ordered Cd0.25Zn0.75S [P-4m2, No. 115], gallium incorporated on the zinc sublattice (GaZn) (site 1 of 2), 1/12 substitution by GGA-PBEsol → energy of substitution 1.35 eV
ordered BeZnS0.5Te1.5 [P-4m2, No. 115], copper incorporated on the beryllium sublattice (CuBe), 1/8 substitution by r²SCAN → energy of substitution 1.03 eV